Crystal, Space group, System, Method, Remark, Result
amorphous In-Zn oxide (In:Zn = 1:2), -, "O atom (bonded to 2 In and 2 Zn; 2.74 Å from the defect) at an O vacancy holding one H (charge +1; as H on metal; the missing O was bonded to 3 In and 1 Zn; nearest metals Zn at 2.1 Å, In at 2.1 Å, In at 2.6 Å, In at 3.1 Å and In at 3.2 Å)", LAK on r2SCAN geometries, such values missed their lab check; a learned potential made the glass, electric quadrupole coupling constant C_Q of the O-17 nucleus 2.32 MHz
molybdenum–ruthenium neutral-atom pair in isolation, -, "lowest electronic state found, relative to the separated-atom limit", scalar-relativistic r2SCAN, not checked against measurements, potential energy of interaction with the atoms 1.3 Å apart 35.36 eV; potential energy of interaction with the atoms 1.4 Å apart 18.80 eV; potential energy of interaction with the atoms 1.5 Å apart 8.754 eV; potential energy of interaction with the atoms 1.6 Å apart 2.905 eV; potential energy of interaction with the atoms 1.8 Å apart -1.942 eV; potential energy of interaction with the atoms 2 Å apart -2.623 eV
nitrided SiO2 on (110) silicon, -, "O atom (bonded to 2 Si at 1.61 to 1.64 Å with an angle of 161°; 3.1 Å from the defect's centre; 0.7 Å into the amorphous SiO2 from the interface) at a Si dangling bond (backed by three Si, a centre of the Pb family) (charge 0; spin moment 1 μB; 0.8 Å into the Si from the interface) in a stack", PBEsol ΔSCF on HSE06 geometries, atoms' shifts narrowly missed their lab check; one small model of the interface, "O 1s ΔBE (initial-state part, ref. mean BE inside a-SiO2 without the defect) 0.07 eV; core-hole relaxation contribution to the O 1s chemical shift vs. the defect-free a-SiO2 interior average -0.98 eV"
an O vacancy in a stack of amorphous Al2O3 between TaN(001) electrodes, -, "3.9 Å from the electrode's outer plane at interface 1, in the amorphous Al2O3, at a site bonded to 4 Al, 8.0×10¹³ per cm²", DFT-r2SCAN, one site in one model; includes another atom's leaving its site; includes a wider rearrangement of the stack; only its sign was checked against measurements, ΔSBH for electrons (positive = increase in effective work function) -0.01 eV
O interstitial in amorphous In-Ga-O (In:Ga = 2:1), -, "at a site where it rests at charge 0 as a peroxide ion, with O bonded to In at 2.14 Å, In at 2.15 Å, and O bonded to In at 2.27 Å, In at 2.28 Å, In at 2.63 Å, Fermi level at the conduction band minimum, against ½O2", DFT-r2SCAN, "a learned potential made the glass; not checked against measurements, and a related check on crystals missed; a single hole may be bound too weakly; one site in one model; a lower form of another sort isn't counted", formation energy in charge state -1 0.46 eV
gaseous C2F5I⁻, -, "doublet, anion of: pentafluoroiodoethane", ωB97X-D3(BJ), -, shortest carbon–fluorine bond length 1.339 Å; r_max(C–F) 1.367 Å; C–C distance 1.519 Å; C–I bond length 2.824 Å
copper–ruthenium neutral-atom pair in isolation, -, "lowest electronic state found, classical scattering, repulsive part of the potential, vs. center-of-mass energy", scalar-relativistic CCSD(T), "not checked against measurements; less sure, as one determinant describes the pair poorly", diffusion cross section at 100 eV 3.92 Å²; diffusion cross section at 300 eV 2.49 Å²; diffusion cross section at 1000 eV 1.40 Å²; diffusion cross section at 3000 eV 0.765 Å²
RhH(PF3)(ads) → Rh(PF3)(ads) + H(ads) on the Rh(111) surface, -, -, r2SCAN+rVV10//rev-vdW-DF2, this method puts whole depositions too far uphill; a ligand is bound by another atom than usual; the slab's lower magnetic state isn't used, ΔrE for separately adsorbed species 0.33 eV
the reaction CH3CHCHC(CH3)O* → CH3CCHC(CH3)O* + H* on Mo(110), -, -, optB88-vdW//rev-vdW-DF2, the same calculation in rev-vdW-DF2 missed its lab check, "forward barrier Ea,fwd, referenced to the adsorbed reactant 0.36 eV; ETS relative to the gas-phase reactant -2.60 eV"
gas-phase ion-pair formation e⁻ + AlMe2(SiCl3) → AlMe2⁺ + SiCl3⁻ + e⁻, -, -, r2SCAN-D4//ωB97X-D3(BJ), not checked against measurements, reaction threshold energy from thermochemistry at 0 K 6.50 eV
Ca2Pd2In, C2/c, "r2SCAN structure, axes b < c < a", r2SCAN + SOC, -, "resistivity times electron mean free path (same λ for all states, from the directional mean of the conductivity) 32.8 ×10⁻¹⁶ Ω m²"
a stack of amorphous Al2O3 between Mo(110) electrodes, -, -, DFT-r2SCAN, one small model of the interface, "net electron gain of the electrode per interface area, Bader partitioning -2.00 per nm²"
wurtzite GaN with Mg on 16.7% of the cation sites and Hf on 16.7% of the cation sites, -, "(0001) film at +2% biaxial strain, one quasi-random Ga32Mg8Hf8N48 cell", r2SCAN+rVV10, -, mass density ρ 6.328 g/cm3; effective polar-mode frequency perpendicular to the c-axis 507 cm⁻¹; effective polar phonon frequency (∥ c) 435 cm⁻¹
MoOCl(NH2)⁻(g) → MoOCl(g) + NH2⁻(g), -, -, ωB97M-V//ωB97X-D3(BJ), not checked against measurements, dissociation energy at 0 K 4.63 eV
rutile TiO2 with 1 Ga for Ti and 1 P for Ti in 8 formula units, -, "lowest arrangement found, stress-free, space group P1, the ideal rutile cell's axes a ≤ b", DFT (LDA), not checked against measurements; functionals give different space groups, "lattice parameter a 4.526 Å; unit-cell dimension b 4.527 Å; lattice parameter c 2.878 Å; volume per f.u. 29.48 Å3; largest deviation of α, β or γ from 90° 1.1 °"
gas-phase dissociative ionization e⁻ + Rh(NH2)(chd) → Rh(chd)⁺ + NH2 + 2 e⁻, -, "chd: 1,3-cyclohexadiene", r2SCAN-D4//ωB97X-D3(BJ), not checked against measurements, reaction threshold energy from thermochemistry at 0 K 9.38 eV
α-alumina, -, "oxygen-oxygen pair (O_i–O_i), charge +1, spin 1/2, about C1 symmetry, nucleus: O with 1 O at 1.39 Å and 2 Al at 1.79 to 1.84 Å, part of the defect, 3.36 Å from the atom with the most spin", PBEsol on HSE06 geometries, -, a_iso(¹⁷O) -0.92 MHz; electron–nuclear dipolar coupling constant T for ¹⁷O (A∥ = A_iso + 2T) -5.24 MHz; CQ(¹⁷O) -17.9 MHz; N↑ − N↓ in the atom's Voronoi cell 0.024 electrons
Cl-for-Al substitution at the Σ5 (310)[001] symmetric tilt grain boundary in RuAl of CsCl type, -, 1 solute atom per 0.84 nm², RPBE, not checked against measurements, "Rice-Wang change in cleavage work per impurity atom (negative when embrittling), impurity at its minimum-energy site on either cleaved surface -2.91 eV"
wurtzite BeO, P63mc, As on Be's site, DFT-HSE06, -, ZPL (h⁺ capture at q = 0) 5.21 eV; relaxation energy for hole capture in charge state 0 1.72 eV; mean phonon energy Eph for capture of a hole by the 0 charge state 77 meV; Huang–Rhys factor (lower bound) for hole capture in the 0 charge state 22.2; classical nonradiative hole-trapping barrier (defect charge 0 before capture) 1.77 eV; luminescence band maximum for radiative capture of a hole by the defect with charge 0 3.49 eV
"adsorption structure of SiF4 on bare, non-hydroxylated m-HfO2(-111)", -, "coverage 0.76 per nm², reacted: split into SiF3 (on Hf and O) and F (on Hf), 1 Si-F bond opened", r2SCAN+rVV10, not checked against measurements; other products may be lower, "reaction energy for chemisorption from the gas, with reaction at the surface (negative = exothermic) -2.41 eV"
"cobalt-doped Hf0.5Zr0.5O2 in the polar Pca2_1 phase, Co on 6.25% of cation sites with compensating V_O on 3.12% of O sites", -, "fully relaxed, single Hf15Zr15Co2O62 SQS", DFT-HSE06, not checked against measurements, VRH bulk modulus 206 GPa; shear modulus G (VRH) 98 GPa
amorphous In-Ga-Zn oxide (In:Ga:Zn = 1:3:2), -, "O atom (bonded to 2 Ga and 1 Zn; 3.70 Å from the defect) at interstitial H (charge +1; as a hydroxyl; nearest metals Zn at 2.5 Å, In at 2.5 Å, Ga at 2.5 Å, Zn at 2.6 Å and In at 2.7 Å)", HSE06 on r2SCAN geometries, such values missed their lab check; a learned potential made the glass, electric quadrupole coupling constant C_Q of the O-17 nucleus 5.49 MHz
scandium-doped wurtzite GaN (4.17% of cation sites), -, "stress-free, Ga46Sc2N48 SQS supercell, one configuration, monodomain", DFT-HSE06, not checked against measurements, elastic stiffness coefficient c11 (Voigt notation) 355 GPa; elastic stiffness coefficient c12 (Voigt notation) 134 GPa; elastic stiffness coefficient c13 (Voigt notation) 102 GPa; elastic stiffness coefficient c33 (Voigt notation) 378 GPa; elastic stiffness coefficient c44 (Voigt notation) 97 GPa
orthorhombic dimolybdenum carbide, -, "geometry optimized at the r²SCAN level, axis convention a < c < b", LAK, -, Sharvin conductance per unit area through the (001) plane 0.751 ×10¹⁵ S/m²; Sharvin conductance per unit area through the (100) plane 0.735 ×10¹⁵ S/m²; Sharvin conductance per unit area through the (010) plane 0.582 ×10¹⁵ S/m²; Sharvin conductance per unit area through the (110) plane 0.699 ×10¹⁵ S/m²; Sharvin conductance per unit area through the (101) plane 0.756 ×10¹⁵ S/m²; Sharvin conductance per unit area through the (011) plane 0.694 ×10¹⁵ S/m²
(100) facet of AgCl, -, "reaction Ag(CF3COO)* → Ag vacancy + Ag(CF3COO)(g) at a top Ag atom (originally bonded to 4 Cl), 1.81 nm² surface cell", r2SCAN+rVV10, "not checked against measurements; the whole slab distorted, so it may not be the real surface", energy change on desorption of the etch product 3.04 eV
clean GaAs(110), -, "Cl atom (bonded to Ga of the surface) of the adsorbed product of the step MoO2Cl2 → MoO2Cl* + Cl*, coverage 0.74 × 10¹⁴ cm⁻²", r2SCAN+rVV10, the product may have lower forms, Cl–Ga bond length to the surface 2.18 Å; perpendicular height above the outermost heavy atom of the adsorbate-free substrate 1.6 Å
a shorted capacitor of tetragonal (P4mm) PbTiO3 (001) between SrO-ended SrVO3(001) electrodes, -, "17 cation planes thick, ending in TiO2, cubic perovskite SrVO3 strained to fit the film, abrupt single-domain model", LDA on r2SCAN+rVV10 geometries, "the same calculation in r2SCAN+rVV10 missed its lab check; sensitive to spin; carriers spilled into the film in r2SCAN+rVV10, so barriers and fields reflect a pinned band edge, not the interface; includes any change in the interface's bonding", Φn(P away from electrode) − Φn(P toward electrode) 1.15 eV
polar orthorhombic (Pca21) ZrO2 with Tm on 18.8% of the cation sites and compensating vacancies on 4.69% of the O sites, -, "stress-free, one quasi-random Zr26Tm6O61 cell, single domain, axis 1 the long one and 3 along the polarization as counted from fluorite", DFT-HSE06, not checked against measurements; the polar phase is strongly distorted, piezoelectric tensor component e31 0.22 C/m2; piezoelectric tensor component e32 -0.71 C/m2; piezoelectric tensor component e15 0.15 C/m2; piezoelectric tensor component e24 0.48 C/m2
4H-silicon carbide, -, "vacancy-silicon pair (V_C–Si_C), 4H polytype, charge +2, on the C site with 4 Si at 1.89 Å, atom: Si with 4 Si at 2.15 to 2.20 Å, part of the defect", HSE06 ΔSCF on r2SCAN geometries, such values missed their lab check; the frozen core may make Si's shifts 10 to 20% too large, Si 2p BE shift referenced to the mean over Si sites in the pristine host -2.02 eV
Ti segregant at the coincidence interface between Mo(110) and β-Si3N4(0001), -, "areal solute density 1/1.05 nm⁻², commensurate 15:2 surface cells, θ = 19.5°, ε(Si3N4) = 3.6%, 1.5%", DFT-r2SCAN, "this method missed its lab check; an idealized interface, with no sites tried inside the Si3N4; includes a transfer of charge that parted faces wouldn't have", "Rice-Wang change in work of separation per solute atom, solute on the Si3N4 fracture surface (negative if embrittling) -0.03 eV; change in interfacial work of separation ΔW_sep per area, solute on the Si3N4 side after fracture 0.00 J/m²"
amorphous indium gallium zinc oxide with an atomic ratio of In:Ga:Zn = 1:1:2, -, "Zn atom (bonded to 4 O; 3.94 Å from the defect) at interstitial H (charge +1; as a hydroxyl; nearest metals Zn at 2.3 Å, Zn at 2.5 Å, Ga at 2.5 Å, In at 2.9 Å and Ga at 3.0 Å)", DFT-r2SCAN, such values missed their lab check; a learned potential made the glass, ⁶⁷Zn NQCC (C_Q) -8.0 MHz; electric-field-gradient (EFG) asymmetry η 0.06
tetragonal perovskite lead titanate, -, interstitial chlorine, DD-RSH-CAM, a lower state may be missing; a charge may not be stable; a further charge may be stable; this method missed its lab check, "maximum stable charge state, q_max 3 e"